First-principles data

TiNi3Al4 (100) [I4/mmm], 9.7 Å film by HSE06 hybrid DFT → net magnetic moment μ 0.28 μB per atom
RbCrSe2 [R-3m] by GGA-PBEsol → net magnetic moment μ 0.75 μB per atom
GdCuGa3 [I4mm], (100) surface, 4.1 Å film by GGA-PBEsol → net magnetic moment μ 1.41 μB per atom
L10 CoNi (110), 3.4 Å film by DFT-LDA → net magnetic moment μ 1.24 μB per atom
Cs2LiFeCl6 (110) [Fm-3m], 10.6 Å film by r2SCAN+rVV10 (remark: not the ground state) → net magnetic moment μ 0.50 μB per atom
RuIr3Co, (001)-oriented film, about 10 Å thick (on the ordered crystal's own axes) by GGA-PBEsol → net magnetic moment μ 0.25 μB per atom
epsilon-HFeO2 (100) [Pmn2_1], 8.3 Å film by r2SCAN+rVV10 → net magnetic moment μ 1.25 μB per atom
MnAu3 [P6_3/mmc] by r2SCAN meta-GGA (remark: not the ground state) → net magnetic moment μ 1.13 μB per atom